When a short-circuited Pt(111)/wurtzite Al0.67Sc0.33N(0001)/Pt(111) capacitor (8 cation planes thick, ordered alloy with zigzag chains of the rarer cation, fcc Pt strained to fit the film, single domain, with 1/3 F added for each outermost cation at its top interface, polarized toward the top interface) is calculated with LDA on r2SCAN+rVV10 geometries (remark: not checked against measurements; includes any change in the interface's reconstruction), the energy change from the stoichiometric interface (relative to F2 at 0 K, uncorrected) is -3.08 eV per F added.